With PBE+D3(BJ), we obtain for MoSeTe (space group R3m) (-1.2% biaxial strain in the (0001) plane) an energy relative to the unstrained structure of 3.900 meV/atom and a mean in-plane normal stress in the tension-positive convention of -2.295 GPa.
With DFT (LDA), we obtain for CoPtFe6 (space group #123) a theoretical band gap Eg of 0.00 eV.